Computed values

[r2SCAN+rVV10] silicon (100) surface in the 2×1 reconstruction with one chlorine atom at each end of every dimer, etch step (*Si)2(*SiCl)SiCl + ClF(g) → (*Si)2SiClF + *SiCl2 (ClF breaking the Si-Si dimer bond), 1.18 nm² cell: Si-F distance at the transition state (a bond that the reaction forms) = 4.66 Å, Si-Cl distance at the transition state (a bond that the reaction forms) = 3.12 Å, F-Cl distance at the transition state (a bond that the reaction breaks) = 1.66 Å, Si-Si distance at the transition state (a bond that the reaction breaks) = 2.54 Å